DFT results

HSE06 run on wurtzite ZnO (P63mc), As on Zn's site, charge +1 finished: on-site force constant of As along the softest direction = 19.4 eV/Å², on-site IFC of As (intermediate axis) = 20.0 eV/Å², on-site force constant of As along the stiffest direction = 22.2 eV/Å²